Task: estimate the ωB97M-V/SMD//B3LYP-D4 with 12 explicit outer waters result for [Cu(H2O)4]⁺(aq) + CH5N(aq) ⇌ [Cu(CH5N)(H2O)3]⁺(aq) + H2O (ligand, in any protonation state: methylamine) (remark: this method missed its lab check; the method's mean absolute error on like measurements is 1.8 log units).
Answer: common logarithm of the equilibrium binding constant at 25 °C 6.1 and ΔG° of reaction at 25 °C -34.7 kJ mol⁻¹

Q: What does ωB97M-V/C-PCM//B3LYP-D4 with no outer waters give for the complexation equilibrium [MoCl5(H2O)]⁻(aq) + Cl⁻(aq) ⇌ [MoCl6]²⁻(aq) + H2O (remark: the same calculation in ωB97M-V/SMD missed its lab check; a species may have a lower form)?
A: The common logarithm of the equilibrium binding constant at 25 °C is 4.0.

Q: What does ωB97M-V/C-PCM//B3LYP-D4 with no outer waters give for the aqueous equilibrium [Ga(H2O)6]³⁺ + C2H8N2 ⇌ [Ga(C2H8N2)(H2O)4]³⁺ + 2 H2O (ligand, in any protonation state: ethylenediamine) (remark: the same calculation in ωB97M-V/SMD missed its lab check)?
A: The common logarithm of the equilibrium binding constant at 25 °C is 22.6.

Task: estimate the PBE0-D3(BJ)/SMD//B3LYP-D4 with 12 explicit outer waters result for the reaction of [Cr(NH3)(H2O)5]³⁺ with NH3 in water to yield [Cr(NH3)2(H2O)4]³⁺ and H2O (remark: the same calculation in ωB97M-V/SMD missed its lab check; the method's mean absolute error on like measurements is 2.2 log units).
Answer: common logarithm of the equilibrium binding constant at 25 °C 4.5

Task: estimate the ωB97M-V/SMD//B3LYP-D4 with 12 explicit outer waters result for complex formation in water (SO4²⁻ + [Al(H2O)6]³⁺ ⇌ [Al(SO4)(H2O)5]⁺ + H2O) (ligand, in any protonation state: sulfate) (remark: this method missed its lab check; the method's mean absolute error on like measurements is 1.8 log units).
Answer: common logarithm of the equilibrium binding constant at 25 °C 4.3 and ΔG° of reaction at 25 °C -24.8 kJ mol⁻¹

Q: What does r2SCAN-D4/SMD//B3LYP-D4 with 12 explicit outer waters give for the aqueous equilibrium [Mo(H2O)6]³⁺ + F⁻ ⇌ [MoF(H2O)5]²⁺ + H2O (remark: the same calculation in ωB97M-V/SMD missed its lab check; the method's mean absolute error on like measurements is 1.9 log units)?
A: The common logarithm of the equilibrium binding constant at 25 °C is 4.4.

Task: estimate the r2SCAN-D4/SMD//B3LYP-D4 with 12 explicit outer waters result for the aqueous equilibrium [GaF(H2O)5]²⁺ + F⁻ ⇌ [GaF2(H2O)4]⁺ + H2O (remark: the same calculation in ωB97M-V/SMD missed its lab check; the method's mean absolute error on like measurements is 1.9 log units).
Answer: common logarithm of the equilibrium binding constant at 25 °C 1.6

Task: estimate the r2SCAN-D4/SMD//B3LYP-D4 with no outer waters result for [Sn(H2O)5]²⁺ + H3SiO4⁻ = [Sn(H3SiO4)(H2O)4]⁺ + H2O (aqueous) (ligand, in any protonation state: silicate) (remark: the same calculation in ωB97M-V/SMD missed its lab check; the method's mean absolute error on like measurements is 8.8 log units).
Answer: common logarithm of the equilibrium binding constant at 25 °C 16.0

Q: What does DLPNO-CCSD(T)/CBS//B3LYP-D4 plus ωB97M-V/SMD solvation with no outer waters give for the ligand exchange [Zn(H2O)6]²⁺ + CO3²⁻ ⇄ [Zn(HCO3)(OH)(H2O)3]⁰ + 2 H2O in aqueous medium (ligand, in any protonation state: carbonate) (remark: the same calculation in ωB97M-V/SMD missed its lab check; the method's mean absolute error on like measurements is 9.5 log units)?
A: The common logarithm of the equilibrium binding constant at 25 °C is 17.9.

Task: estimate the DLPNO-CCSD(T)/CBS//B3LYP-D4 plus ωB97M-V/SMD solvation with no outer waters result for the aqueous equilibrium [In(C2H8N2)(H2O)4]³⁺ + C2H8N2 ⇌ [In(C2H8N2)2(H2O)2]³⁺ + 2 H2O (ligand, in any protonation state: ethylenediamine) (remark: the same calculation in ωB97M-V/SMD missed its lab check; the method's mean absolute error on like measurements is 9.5 log units).
Answer: common logarithm of the equilibrium binding constant at 25 °C 16.0

Task: estimate the r2SCAN-D4/SMD//B3LYP-D4 with 12 explicit outer waters result for the aqueous equilibrium [Ru(C3H4N2)(H2O)5]³⁺ + C3H4N2 ⇌ [Ru(C3H4N2)2(H2O)4]³⁺ + H2O (ligand, in any protonation state: imidazole) (remark: the same calculation in ωB97M-V/SMD missed its lab check; the method's mean absolute error on like measurements is 1.9 log units).
Answer: common logarithm of the equilibrium binding constant at 25 °C 9.3

Task: estimate the DLPNO-CCSD(T)/CBS//B3LYP-D4 plus ωB97M-V/SMD solvation with no outer waters result for the ligand-exchange reaction [Cu(H2O)4]⁺ + C2H8N2 → [Cu(C2H8N2)(H2O)]⁺ + 3 H2O in aqueous solution (ligand, in any protonation state: ethylenediamine) (remark: the same calculation in ωB97M-V/SMD missed its lab check; the method's mean absolute error on like measurements is 9.5 log units).
Answer: common logarithm of the equilibrium binding constant at 25 °C 14.5

Task: estimate the PBE0-D3(BJ)/SMD//B3LYP-D4 with no outer waters result for the reaction [Cu(H2O)4]⁺ + NO3⁻ ⇌ [Cu(NO3)(H2O)3] + H2O in water (ligand, in any protonation state: nitrate) (remark: the same calculation in ωB97M-V/SMD missed its lab check; the method's mean absolute error on like measurements is 8.8 log units).
Answer: common logarithm of the equilibrium binding constant at 25 °C 1.0

Task: estimate the ωB97M-V/SMD//B3LYP-D4 with no outer waters result for the reaction of the [In(C2O4)(H2O)4]⁺ cation with the C2O4²⁻ dianion in water to produce [In(C2O4)2(H2O)2]⁻ plus 2 H2O (ligand, in any protonation state: oxalate) (remark: this method missed its lab check; the method's mean absolute error on like measurements is 8.1 log units).
Answer: common logarithm of the equilibrium binding constant at 25 °C 17.5 and ΔG° of reaction at 25 °C -100.0 kJ mol⁻¹

Q: What does ωB97M-V/SMD//B3LYP-D4 with 12 explicit outer waters plus a DLPNO-CCSD(T) correction found without them give for the aqueous equilibrium [Ru(H2O)6]²⁺ + C2H7NO ⇌ [Ru(C2H7NO)(H2O)4]²⁺ + 2 H2O (ligand, in any protonation state: ethanolamine) (remark: the same calculation in ωB97M-V/SMD missed its lab check; the method's mean absolute error on like measurements is 2.3 log units; a structure keeps a stray imaginary mode)?
A: The common logarithm of the equilibrium binding constant at 25 °C is 11.5.

Task: estimate the r2SCAN-D4/SMD//B3LYP-D4 with 12 explicit outer waters result for the reaction of [Ga(H2O)6]³⁺ with C7H6N2 in water to yield [Ga(C7H6N2)(H2O)5]³⁺ and H2O (ligand, in any protonation state: benzimidazole) (remark: the same calculation in ωB97M-V/SMD missed its lab check; the method's mean absolute error on like measurements is 1.9 log units).
Answer: common logarithm of the equilibrium binding constant at 25 °C 2.3

Q: What does ωB97M-V/C-PCM//B3LYP-D4 with no outer waters give for the aqueous equilibrium [Ni(H2O)6]²⁺ + C4H4O4²⁻ ⇌ [Ni(C4H4O4)(H2O)5] + H2O (ligand, in any protonation state: succinate) (remark: the same calculation in ωB97M-V/SMD missed its lab check)?
A: The common logarithm of the equilibrium binding constant at 25 °C is 22.1.

Q: What does ωB97M-V/SMD//B3LYP-D4 with 12 explicit outer waters give for the aqueous equilibrium [Ni(HO2)(H2O)5]⁺ + HO2⁻ ⇌ [Ni(HO2)2(H2O)4] + H2O (ligand, in any protonation state: peroxide) (remark: this method missed its lab check; the method's mean absolute error on like measurements is 1.8 log units)?
A: The common logarithm of the equilibrium binding constant at 25 °C is 2.2 and the ΔG° of reaction at 25 °C is -12.4 kJ mol⁻¹.

Task: estimate the PBE0-D3(BJ)/SMD//B3LYP-D4 with 12 explicit outer waters result for the aqueous equilibrium [Y(H2O)8]³⁺ + C5H7O2⁻ ⇌ [Y(C5H7O2)(H2O)6]²⁺ + 2 H2O (ligand, in any protonation state: acetylacetonate) (remark: the same calculation in ωB97M-V/SMD missed its lab check; the method's mean absolute error on like measurements is 2.2 log units).
Answer: common logarithm of the equilibrium binding constant at 25 °C 9.3

Task: estimate the PBE0-D3(BJ)/SMD//B3LYP-D4 with 12 explicit outer waters result for the aqueous complexation reaction [Pb(NH2OH)(H2O)5]2+ + NH2OH = [Pb(NH2OH)2(H2O)4]2+ + H2O (ligand, in any protonation state: hydroxylamine) (remark: the same calculation in ωB97M-V/SMD missed its lab check; the method's mean absolute error on like measurements is 2.2 log units).
Answer: common logarithm of the equilibrium binding constant at 25 °C 1.5

Q: What does ωB97M-V/SMD//B3LYP-D4 with 12 explicit outer waters give for the aqueous equilibrium [Co(H2O)6]²⁺ + C6H4NO2⁻ ⇌ [Co(C6H4NO2)(H2O)4]⁺ + 2 H2O (ligand, in any protonation state: picolinate) (remark: this method missed its lab check; the method's mean absolute error on like measurements is 1.8 log units)?
A: The common logarithm of the equilibrium binding constant at 25 °C is 10.3 and the ΔG° of reaction at 25 °C is -58.6 kJ mol⁻¹.

Q: What does PBE0-D3(BJ)/SMD//B3LYP-D4 with 12 explicit outer waters give for the aqueous equilibrium [Fe(H2O)6]³⁺ + P2O7⁴⁻ ⇌ [Fe(HP2O7)(OH)(H2O)3]⁻ + 2 H2O (ligand, in any protonation state: pyrophosphate) (remark: the same calculation in ωB97M-V/SMD missed its lab check; the method's mean absolute error on like measurements is 2.2 log units)?
A: The common logarithm of the equilibrium binding constant at 25 °C is 16.3.

Task: estimate the LC-ωPBE-D3(BJ)/SMD//B3LYP-D4 with no outer waters result for the aqueous equilibrium [Cu(H2O)6]²⁺ + P2O7⁴⁻ ⇌ [Cu(P2O7)(H2O)4]²⁻ + 2 H2O (ligand, in any protonation state: pyrophosphate) (remark: the same calculation in ωB97M-V/SMD missed its lab check; the method's mean absolute error on like measurements is 8.8 log units).
Answer: common logarithm of the equilibrium binding constant at 25 °C 33.2

Task: estimate the LC-ωPBE-D3(BJ)/SMD//B3LYP-D4 with no outer waters result for the aqueous equilibrium [Fe(H2O)6]³⁺ + C2H7NO ⇌ [Fe(C2H7NO)(H2O)5]³⁺ + H2O (ligand, in any protonation state: ethanolamine) (remark: the same calculation in ωB97M-V/SMD missed its lab check; the method's mean absolute error on like measurements is 8.8 log units).
Answer: common logarithm of the equilibrium binding constant at 25 °C 14.8